| Crystal | Case | Method | Remark | Magnetic moment within the departing fragment's atomic spheres (at 178.3 fs) [μB] | Magnetic moment within the departing fragment's atomic spheres (at 232.09 fs) [μB] | Magnetic moment within the departing fragment's atomic spheres (at 352.27 fs) [μB] | Magnetic moment within the departing fragment's atomic spheres (at 460.23 fs) [μB] | Magnetic moment within the departing fragment's atomic spheres (at 549.28 fs) [μB] |
|---|---|---|---|---|---|---|---|---|
| amorphous HfO2 with 6.7 OH per nm², then with OH replaced by Cl at 3.3 per nm² | recoil ejection of HfCl from the surface, outward-normal kick to the whole HfCl group incl. shared ligands, 5 Hf-O, 1 Hf-Cl and 1 Cl-Hf bonds to the surface, Hf 3.39 Å below the highest atom, 1.19 nm² cell, 0 K, one trajectory, 14.33 eV recoil, departing fragment = kicked atoms plus ligands that stayed on them, minus any that broke away | r²SCAN molecular dynamics | may be off, as the trajectory didn't conserve energy well; a learned potential made the glass | 0.00 | 0.00 | 0.00 | 0.00 | 0.00 |